Simulation summary

| Crystal | Space group | Theory | Density [g/cm³] | Energy above competing phases [meV/atom] | Cohesive energy [eV/atom] |
|---|---|---|---|---|---|
| In2(TeO3)3 | Pnma | r2SCAN | 6.13 | -29 | 4.04 |